compound, system, method, remark, "monolayer thickness (from the uncoated surface's top atom to the molecules', not counting H) [Å]"
pristine (110) facet of Mo, "ordered monolayer of the thiol C6H5F9S (R-SH → RS* + ½ H2, R = 1H,1H,2H,2H-perfluorohexyl), 2.38 molecules per square nanometre, with 1 in the computational cell", rev-vdW-DF2, this kind of calculation missed its lab check, 7.6
unfunctionalized TiN(100), "ordered monolayer of the phosphonic acid C18H39O3P (R-PO(OH)2 → RPO3* + H2, R = octadecyl), 3.74 molecules per square nanometre, with 1 in the computational cell", rev-vdW-DF2, this kind of calculation missed its lab check, 18.4
bare Au(111), "ordered monolayer of the phosphonic acid C8H19O3P (R-PO(OH)2 → RPO3* + H2, R = octyl), 3.43 molecules per nm², 1 per cell", rev-vdW-DF2, this kind of calculation missed its lab check; without the herringbone reconstruction, 9.8
bare Cu(100), "ordered monolayer of the thiol C12H26S (R-SH → RS* + ½ H2, R = dodecyl), 4.51 molecules per nm², 2 per cell", rev-vdW-DF2, this kind of calculation missed its lab check; without the metal adatoms that real thiolates bind, 14.2
pristine α-Al₂O₃(0001), "ordered monolayer of the phosphonic acid C11H25O4P (R-PO(OH)2 → RPO3H* + H*, R = 11-hydroxyundecyl, H* on a surface anion), 3.41 molecules per square nanometre, with 2 in the computational cell", rev-vdW-DF2, "this kind of calculation missed its lab check; protons moved, so the layer isn't quite the equation's product; includes a rearrangement of the surface", 12.6
pristine (110) facet of W, "ordered monolayer of the phosphonic acid C10H6F17O3P (R-PO(OH)2 → RPO3* + H2, R = 1H,1H,2H,2H-perfluorodecyl), 2.83 molecules per square nanometre, with 1 in the computational cell", rev-vdW-DF2, this kind of calculation missed its lab check, 13.1
clean monoclinic HfO₂(1̄11), "ordered monolayer of the sulfonic acid C4H10O3S (R-SO3H → RSO3* + H*, R = butyl, H* on a surface anion), 4.58 molecules per square nanometre, with 2 in the computational cell", rev-vdW-DF2, this kind of calculation missed its lab check, 7.1